Simulation summary

Compound	Space group	Case	Method	Starting DFT (r2SCAN) gap for G0W0 [eV]
ilmenite-type CoMnO3	-	start: r²SCAN	DFT (r²SCAN)	0.68
MnO2	Pbcn	start: r²SCAN	DFT (r²SCAN)	0.92
SrCrO2	P4/mmm, #123	start: r²SCAN	DFT (r²SCAN)	0.63
ilmenite-type MnGeO3	R-3	-	DFT (r²SCAN)	2.03